Simulation summary

intermetallic NbCuZn₂ (space group P4/mmm); r²SCAN; in-plane ρ0 × λ (⊥ c): 8.731 10⁻¹⁶ Ω m²; ρλ product along [001]: 17.88 10⁻¹⁶ Ω m²
BaGaSi (barium gallium silicide) (space group P6̄m2); GGA-PBEsol; in-plane ρ0 × λ (⊥ c): 16.40 10⁻¹⁶ Ω m²; ρλ product along [001]: 44.91 10⁻¹⁶ Ω m²
CaPt₃P (calcium platinum phosphide) (space group I4mm); GGA-PBEsol; in-plane ρ0 × λ (⊥ c): 17.82 10⁻¹⁶ Ω m²; ρλ product along [001]: 9.484 10⁻¹⁶ Ω m²; Hill-averaged Poisson ratio: 0.340; longitudinal sound velocity vl (polycrystalline): 4.382 km s⁻¹; transverse sound velocity vt of the polycrystalline aggregate: 2.158 km s⁻¹; Debye temperature ΘD from the average sound velocity: 280.0 K
intermetallic BaCa₂LaNi (space group P4/mmm); GGA-PBEsol; in-plane ρ0 × λ (⊥ c): 32.47 10⁻¹⁶ Ω m²; ρλ product along [001]: 21.70 10⁻¹⁶ Ω m²; Hill-averaged Poisson ratio: 0.258; longitudinal sound velocity vl (polycrystalline): 3.506 km s⁻¹; transverse sound velocity vt of the polycrystalline aggregate: 2.002 km s⁻¹; Debye temperature ΘD from the average sound velocity: 201.8 K
intermetallic La₂Rh (space group P3̄m1); r²SCAN; in-plane ρ0 × λ (⊥ c): 16.50 10⁻¹⁶ Ω m²; ρλ product along [001]: 13.56 10⁻¹⁶ Ω m²
intermetallic MgPdGa (space group P6̄m2); r²SCAN; in-plane ρ0 × λ (⊥ c): 10.22 10⁻¹⁶ Ω m²; ρλ product along [001]: 20.01 10⁻¹⁶ Ω m²
intermetallic Pt₃Ag (space group P6̄m2); GGA-PBEsol; in-plane ρ0 × λ (⊥ c): 4.879 10⁻¹⁶ Ω m²; ρλ product along [001]: 12.42 10⁻¹⁶ Ω m²
MgScZr2 (space group P4mm); r²SCAN; in-plane ρ0 × λ (⊥ c): 13.21 10⁻¹⁶ Ω m²; ρλ product along [001]: 44.11 10⁻¹⁶ Ω m²
Zr2AgSi (space group P4/mmm); r²SCAN; in-plane ρ0 × λ (⊥ c): 8.977 10⁻¹⁶ Ω m²; ρλ product along [001]: 30.23 10⁻¹⁶ Ω m²
intermetallic Ni₃Ga₂Zn (space group P3̄m1); GGA-PBEsol; in-plane ρ0 × λ (⊥ c): 6.913 10⁻¹⁶ Ω m²; ρλ product along [001]: 7.113 10⁻¹⁶ Ω m²; Hill-averaged Poisson ratio: 0.384; longitudinal sound velocity vl (polycrystalline): 5.099 km s⁻¹; transverse sound velocity vt of the polycrystalline aggregate: 2.214 km s⁻¹; Debye temperature ΘD from the average sound velocity: 327.7 K
TaZn3 (space group P-6m2), on the lattice of TaAu3; r²SCAN; in-plane ρ0 × λ (⊥ c): 10.02 10⁻¹⁶ Ω m²; ρλ product along [001]: 25.31 10⁻¹⁶ Ω m²
WIr (space group P4/mmm); r²SCAN; in-plane ρ0 × λ (⊥ c): 7.577 10⁻¹⁶ Ω m²; ρλ product along [001]: 10.17 10⁻¹⁶ Ω m²
intermetallic TiIr₂In (space group P4/mmm), on the lattice of ScIr2In; GGA-PBEsol; in-plane ρ0 × λ (⊥ c): 75.58 10⁻¹⁶ Ω m²; ρλ product along [001]: 6.107 10⁻¹⁶ Ω m²
Hf₂TiInC (hafnium titanium indium carbide) (space group P4/mmm); GGA-PBEsol; in-plane ρ0 × λ (⊥ c): 14.27 10⁻¹⁶ Ω m²; ρλ product along [001]: 20.32 10⁻¹⁶ Ω m²; Hill-averaged Poisson ratio: 0.261; longitudinal sound velocity vl (polycrystalline): 5.116 km s⁻¹; transverse sound velocity vt of the polycrystalline aggregate: 2.909 km s⁻¹; Debye temperature ΘD from the average sound velocity: 375.5 K
intermetallic PtLiZn (space group I4mm); GGA-PBEsol; in-plane ρ0 × λ (⊥ c): 14.70 10⁻¹⁶ Ω m²; ρλ product along [001]: 9.806 10⁻¹⁶ Ω m²
intermetallic AgCuAl₂ (space group I4/mmm), on the lattice of AgCuZn2; r²SCAN; in-plane ρ0 × λ (⊥ c): 8.610 10⁻¹⁶ Ω m²; ρλ product along [001]: 7.614 10⁻¹⁶ Ω m²